Computed values

Formula & Symmetry & Case & Functional & Remark & Result \\
\hline
RhMg & Pm-3m & on the lattice of RhAl & SCAN & doubtful & average vF 8.290 10⁵ m/s \\
Pt₃PdGeSi₃ & Pm & in the unit cell of Pt₃NiGeSi₃ & optB88-vdW & - & electronic density of states near the Fermi level (within about 0.2 eV) 0.251 states/eV per atom \\